{"formula": "a rearranged form of amorphous SiO2 with free OH, after adsorbing 1.4 HCl per nm²", "case": "1.45 nm² cell", "xc": "rev-vdW-DF2//r²SCAN+rVV10", "remark": "a rebuilt layer, which a real surface needn't reach; one patch of a glass that a learned potential made", "change in the vacuum level from the unmodified surface, with potentials aligned deep in the slab [eV]": -0.06}
{"formula": "zircon (ZrSiO₄)", "case": "complex formed by nitrogen on the oxygen site and aluminum on the silicon site, charge +3, spin 1/2, about C1 symmetry, nucleus: Zr with 8 O at 2.08 to 2.65 Å, 3.44 Å from the atom with the most spin", "xc": "HSE", "remark": "the isotropic part is numerically unsure by about 3 MHz; the isotropic part lacks core polarization", "⁹¹Zr isotropic hyperfine coupling constant [MHz]": -3.86}
{"formula": "reaction 6 Al(C2H5)3(g) + 1/2 [ScI3]2(g) → Al3Sc(s) + 3 Al(C2H5)2I(g) + 6 C2H4(g) + 6 C2H6(g)", "xc": "CCSD(T) with measured sublimation enthalpies and rev-vdW-DF2's formation energy of the solid", "enthalpy change of the reaction at 298 K [eV]": 0.25}
{"formula": "monoclinic ZrO₂", "sg": "P2₁/c", "case": "complex formed by silicon on the zirconium site and fluorine on the oxygen site, charge 0, spin 1/2, on the O site with 4 Zr at a mean 2.21 Å, about C1 symmetry, nucleus: Zr with 7 O at 2.05 to 2.28 Å, 3.43 Å from the atom with the most spin", "xc": "DD-PBE0 on HSE06 geometries", "remark": "this charge is never the stable one; the isotropic part lacks core polarization", "b(⁹¹Zr) (axial hf coupling, A∥ = a + 2b) [MHz]": -1.20}
{"formula": "amorphous Ga-Zn oxide (Ga:Zn = 1:1)", "case": "Ga atom (bonded to 4 O; 3.15 Å from the defect) at an O vacancy (charge +2; the missing O was bonded to 2 Ga and 1 Zn; nearest metals Ga at 2.7 Å, Ga at 3.2 Å, Ga at 3.3 Å, Zn at 3.4 Å and Ga at 3.5 Å)", "xc": "LAK on r²SCAN geometries", "remark": "such values missed their lab check; a learned potential made the glass; includes a lasting rearrangement of the glass", "quadrupole interaction constant C_Q of the ⁷¹Ga nucleus [MHz]": 28.7}
{"formula": "hydroxylated m-HfO₂(001) at a bridging OH coverage of 7.6 nm⁻²", "case": "N atom (bonded to 2 H and C, and to Hf of the surface; donating an H bond to O) of intact adsorbed aniline, surface concentration Γ = 0.95 nm⁻²", "xc": "r²SCAN+rVV10", "N–H bond length [angstrom]": 1.02, "N–C bond length [angstrom]": 1.42, "d(N–Hf_surf) [angstrom]": 2.43, "H-bond distance between its own H and the accepting O atom [angstrom]": 2.15, "height h above the top non-H atom of the adsorbate-free slab [angstrom]": 1.0}
{"formula": "amorphous In-Ga-O with In:Ga = 3:1", "case": "O atom (bonded to 4 In; 3.43 Å from the defect) at an O vacancy (charge +2; the missing O was bonded to 4 In; nearest metals In at 2.1 Å, In at 2.2 Å, In at 2.4 Å, In at 2.6 Å and In at 3.5 Å)", "xc": "r²SCAN", "remark": "such values missed their lab check; a learned potential made the glass; the structure isn't a minimum in HSE06", "¹⁷O quadrupolar coupling constant C_Q [MHz]": -2.30, "EFG tensor asymmetry": 0.50}
{"formula": "amorphous In-Ga-O with In:Ga = 2:1", "case": "O atom (bonded to 4 In; 3.16 Å from the defect) at interstitial H (charge -1; as H on metal; nearest metals In at 1.8 Å, In at 2.0 Å, In at 2.1 Å, Ga at 3.2 Å and In at 3.5 Å)", "xc": "LAK on r²SCAN geometries", "remark": "such values missed their lab check; a learned potential made the glass; usually not the lowest form at this charge", "¹⁷O quadrupolar coupling constant C_Q [MHz]": 2.38}
{"formula": "dissociation step *CCH₂CHCCCHCHC → *CH₂CHCCCHCHC + *C on the (100) facet of Ir", "xc": "harmonic transition-state theory on r²SCAN+rVV10//rev-vdW-DF2", "remark": "the same calculation in rev-vdW-DF2 missed its lab check on barriers", "200 °C forward rate constant, log10(k/s⁻¹)": -4.7, "300 °C forward rate constant, log10(k/s⁻¹)": -1.6, "400 °C forward rate constant, log10(k/s⁻¹)": 0.6, "log10 of the reverse reaction rate per site in s⁻¹ at unit coverages and 300 °C": -6.2}
{"formula": "(0001) face of ruthenium with 25% of its hcp hollows filled by oxygen in a 2×2 superstructure", "case": "C atom (bonded to 3 C and N; one of 2 alike) of intact adsorbed Mo(NtBu)2(NMe2)2, surface concentration Γ = 0.57 nm⁻²", "xc": "RPBE ΔSCF on r²SCAN+rVV10 geometries", "remark": "not checked against measurements", "core-level C 1s binding-energy shift (relative to C bonded to N and 3 C in gaseous Mo(NtBu)2(NMe2)2, after adding the adsorbate-free surface's work function) [eV]": -0.18}
{"formula": "GaN", "case": "copper on the gallium site, neutral defect with 2 unpaired electrons, concentration 1 × 10²⁰ cm⁻³, directionally averaged", "xc": "PBEsol (partly with r²SCAN force constants) + T-matrix and Boltzmann transport", "remark": "the same calculation in r2SCAN missed its lab check; leaves out scattering by the defect's spin or reorientation; rough, as its electronic state depends on the k-points; sensitive to a small gap between the defect's levels", "lattice thermal conductivity κ_L at 300 K for a boundary mean free path of 20 nm [W m-1 K-1]": 16.0, "lattice thermal conductivity κ_L at 300 K for a boundary mean free path of 100 nm [W m-1 K-1]": 33.0, "lattice thermal conductivity κ_L at 300 K for a boundary mean free path of 1000 nm [W m-1 K-1]": 50.9}
{"formula": "W monomer at a close-packed step on V(110)", "xc": "transition-state theory on r²SCAN+rVV10 with PBEsol's prefactor", "remark": "this method missed its lab check on barriers; the adatom is metastable, as it's lower once it enters or rearranges the surface; the prefactor is assumed, and may be tenfold off; only a scale, as the barrier is under 3 kT", "frequency per pathway of exchange descent at the step edge at 25 °C [s⁻¹]": 1.6e+11, "frequency per pathway of exchange descent at the step edge at 100 °C [s⁻¹]": 2.6e+11, "frequency per pathway of exchange descent at the step edge at 250 °C [s⁻¹]": 4.4e+11, "frequency per pathway of exchange descent at the step edge at 400 °C [s⁻¹]": 5.9e+11}
{"formula": "InP", "case": "complex formed by silicon on the indium site and oxygen on the phosphorus site, charge +1, spin 1/2, about Cs symmetry, nucleus: In with 4 P at 2.55 to 2.59 Å, 4.19 Å from the atom with the most spin, mean of 2 alike", "xc": "PBEsol on HSE06 geometries", "remark": "this charge is never the stable one; the isotropic part lacks core polarization", "Fermi contact hyperfine parameter a of ¹¹⁵In [MHz]": 67.4, "anisotropic ¹¹⁵In hyperfine interaction constant b (A∥ = a + 2b) [MHz]": 2.63}
{"formula": "BN", "sg": "F-43m", "case": "interstitial argon, growth conditions chosen to minimise the dopant's formation energy, Ar chemical potential 0 eV referenced to the element", "xc": "r²SCAN with HSE06 band edges", "remark": "a lower state may be missing; not checked against measurements", "ΔE_f(q = +1) with the Fermi energy at the VBM [eV]": 21.92, "formation energy (E_F = E_g/2) [eV]": 24.82}
{"formula": "adsorbate-free Au(111) surface", "case": "ordered monolayer of the amine C12H27N (R-NH2 → RNH2*, R = dodecyl), 5.49 × 10¹⁴ molecules/cm², 2 per cell", "xc": "rev-vdW-DF2", "remark": "not checked against measurements; without the herringbone reconstruction; not every molecule is bonded to the surface", "monolayer formation energy per molecule from the uncoated substrate and the vapor (negative values favorable) [eV]": -1.56, "areal reaction energy ΔE/A (uncoated surface and gas as reference, ΔE < 0 favorable) [eV/nm²]": -8.6}
{"formula": "reaction Hf(CH3O)(MeCp)2(NH3)* → Hf(CH3O)(MeCp)2* + NH3* on Hf/N-terminated HfN(100)", "xc": "r²SCAN+rVV10//rev-vdW-DF2", "remark": "this method puts whole depositions too far uphill", "ΔE of reaction with adsorbates at infinite separation [eV]": -0.78}
{"formula": "pristine Si(100) in the p(2×2) buckled-dimer reconstruction after an uptake of 13.5 Cl atoms nm⁻²", "case": "recoil ejection of SiCl3 from the surface, surface-normal impulse toward the vacuum on all of SiCl₃, linked to the slab by 1 Si–Si bond, its Si located 1.88 Å below the uppermost atom, 1.18 nm² cell at 0 K", "xc": "r²SCAN molecular dynamics", "remark": "not checked against measurements", "outward E_kin of Si₂Cl₅ after escape (estimate for 3.634 eV recoil) [eV]": 0.16, "outward E_kin of Si₂Cl₅ after escape (estimate for 4.048 eV recoil) [eV]": 0.61}
{"formula": "surface step AlH₂(N(CH₃)₂)* → AlH(N(CH₃)₂)* + H* on the Al-terminated Ni₂Al₃(10-11) surface", "xc": "harmonic transition-state theory on optB88-vdW//rev-vdW-DF2", "remark": "the same calculation in rev-vdW-DF2 missed its lab check on barriers", "200 °C forward rate constant, log10(k/s⁻¹)": 7.7, "300 °C forward rate constant, log10(k/s⁻¹)": 8.7, "400 °C forward rate constant, log10(k/s⁻¹)": 9.4, "log10 of the reverse reaction rate per site in s⁻¹ at unit coverages and 300 °C": 9.3, "common logarithm of the reaction probability per molecule striking the surface from the gas at 300 °C": 0.0}
{"formula": "thermal ALD of NiAl on its own Al-terminated (100) surface, Ni(iPr-amd)2 then AlCl₃ then H₂", "case": "doses: 10 Pa for 2 s then 100 Pa for 10 s then 100 Pa for 10 s, with 5 s purges, iPr-amd: N,N'-diisopropylacetamidinate", "xc": "a mean-field microkinetic model on RPBE//rev-vdW-DF2 (worse than guessing on published processes)", "remark": "this model missed its lab check; the model has no sink for the precursor's carbon, so any that stays limits growth; no growth of NiAl; that may be false, as this functional puts deposition too far uphill", "net growth per cycle of aluminum at a deposition temperature of 100 °C [atoms/nm²]": 0.00, "net growth per cycle of nickel at a deposition temperature of 100 °C [atoms/nm²]": 0.00, "net growth per cycle of aluminum at a deposition temperature of 200 °C [atoms/nm²]": 0.00, "net growth per cycle of nickel at a deposition temperature of 200 °C [atoms/nm²]": 0.00, "net growth per cycle of aluminum at a deposition temperature of 400 °C [atoms/nm²]": 0.00, "net growth per cycle of nickel at a deposition temperature of 400 °C [atoms/nm²]": 0.00}
{"formula": "4H-SiC (P63mc) with Cd on 6.25% of the C sites (3.0×10²¹ cm⁻³)", "case": "periodic array of neutral dopants, site beside 4 Si (hexagonal), at the undoped r2SCAN lattice, site symmetry 3m, no spin-orbit coupling", "xc": "HSE06 on r²SCAN geometries", "remark": "not checked against measurements; the structure may be peculiar to so small a cell; another form is close in energy, and other methods may prefer it", "calculated mean energy of the third-lowest impurity band in the gap (above the valence band edge) [eV]": 3.33, "calculated bottom of the third-lowest impurity band in the gap (above the valence band edge) [eV]": 3.01, "calculated top of the third-lowest impurity band in the gap (above the valence band edge) [eV]": 3.81, "filling of the third-lowest impurity band in the gap [%]": 0.0, "share on Cd of the third-lowest impurity band in the gap [%]": 29, "share on Cd's neighbors of the third-lowest impurity band in the gap [%]": 28}
{"formula": "amorphous HfO2 on amorphous InGaZnO4", "case": "O atom (bonded to 1 H at 1.00 Å and 3 Hf at 2.15 to 2.29 Å; bonded to the added H; 3.5 Å into the amorphous HfO2 from the interface) at an O vacancy with added H (charge +3; 2.7 Å into the amorphous HfO2 from the interface) in a stack", "xc": "HSE06 ΔSCF", "remark": "atoms' shifts narrowly missed their lab check; one small model of the interface; includes a wider rearrangement of the stack; atoms move off their sites; the passivant doesn't stay bonded at the defect", "O 1s binding energy shift with respect to the same atom without the defect [eV]": 1.51}
{"formula": "In at the P site near the interface of pseudomorphic In₀.₅Ga₀.₅As on an InP(001) substrate", "case": "depth 5.2 Å in InP from interface 1, 4 In nearest neighbours", "xc": "HSE", "remark": "one site in one model", "total spin magnetization in charge state -2 [μB]": 0.00, "shortest bond length of the In atom, to In, charge state -2 [angstrom]": 2.642, "IAO charge of the In atom, charge state -2 [e]": -0.44}
{"formula": "iodine transfer from adsorbed SiFI to the Si-terminated HfSi(210) surface (b < c < a setting) to form adsorbed SiF", "xc": "rev-vdW-DF2", "remark": "this method missed its lab check", "activation barrier relative to the adsorbed reactant [eV]": 0.38}
{"formula": "β-Si₃N₄(0001) with surface Si-H and NH densities of 6.0 and 6.0 nm⁻²", "case": "etch step (*N)2(*NH)SiH + HF(g) + H2O(g) → (*N)(*NH)SiHF + *NH + H2O(g) (HF breaking the Si-N back bond (to *N), with H2O as the proton's relay), 1.50 nm² surface cell", "xc": "HSE06-D3(BJ)//r²SCAN+rVV10", "remark": "r2SCAN+rVV10 missed its lab check on barriers; a better way to the gas may need less", "ΔE_overall (maximum of later-state minus earlier-state energy, incl. desorption) [eV]": 1.03}